AgCu2TaSe4 (space group P-42m) by r²SCAN → net magnetic moment 0.0 μB per atom
Ni2Y(10-12) surface (space group P6/mmm, #191) by r²SCAN → work function 3.5 eV
MoTe2O7 (space group P-1), interstitial Co by the study of a defect (r2SCAN+rVV10, against HSE06's band edges) → defect's formation energy in mid-gap, under the growth that favours it 0.31 eV, mid-gap cost of interstitial Co from its element -1.08 eV
Sr3N2H4 (space group C2/m, #12) by r²SCAN → formation energy -0.7 eV per atom
Nb2VS4 (space group Pnnm) by r²SCAN → formation energy -1.4 eV per atom
AlZn2Ti (space group P4/mmm, #123) by r²SCAN → formation energy -0.4 eV per atom
BSe (space group P-3m1), (0001) surface by HSE06, as a correction to r2SCAN+rVV10 → ionisation energy by HSE06 5.15 eV, electron affinity by HSE06 at the most stable face 2.66 eV
Pd14MnLiS16 (space group P1, #1) by r²SCAN → volume 18 Å³ per atom
Hf3Os2Au2 (space group P4/mmm) by r²SCAN → volume 18 Å³ per atom
Gd3Si2O6Cl5 (space group C2/m) by r²SCAN → volume 20 Å³ per atom
Sn2BeMgP4(110) surface (space group I-4, #82) by r²SCAN → surface energy 0.9 J/m²
omeiite (OsAs2) (space group Pnnm, #58), (101) face by r2SCAN+rVV10 → surface energy 1.8 J/m²
HfCaO3(100) surface (space group Im-3, #204) by r²SCAN → surface energy 3.0 J/m²
VSi3 (space group Cmcm, #63) by r²SCAN → density 3.95 g/cm³, energy above competing phases 484 meV/atom, cohesive energy 4.53 eV/atom, states at Fermi level 0.58 per eV per atom
YZr5GeN2Te (space group Pmmn) by r²SCAN → volume 18 Å³ per atom
Zr21La6C26 (space group Fm-3m, #225) by r²SCAN → density 6.64 g/cm³, energy above competing phases 194 meV/atom, cohesive energy 7.09 eV/atom, states at Fermi level 0.23 per eV per atom
Sc3SeS (space group P4/nmm, #129) by r2SCAN+D4 (remark: the magnetic order is undecided) → net magnetic moment 0.0 μB per atom
CuPt2B (space group Pnma, #62) by r²SCAN → formation energy -0.2 eV per atom
V2Zr3Si3C(10-10) surface (space group P6_3/mcm, #193) by r²SCAN → surface energy 2.0 J/m²
Pt2AlGe (space group P21/c), (001) surface by GGA-PBEsol → surface energy 1.6 J/m²
wurtzite AlN (space group P63mc) by DD-r2SCANH → excess of the least direct gap over the band gap by DD-r2SCANH 0.00 eV
Pd20Mg3Si6(001) surface (space group I4/mmm, #139) by r²SCAN → adsorption energy of whole H2 in r2SCAN -0.18 eV
CsAg2I3 (space group Cmcm) by r2SCAN+rVV10 → density 5.17 g/cm³, energy above competing phases -6 meV/atom, cohesive energy 2.70 eV/atom
Cr4BiAgO14 (space group I4, #79) by HSE → calculated least direct gap 3.22 eV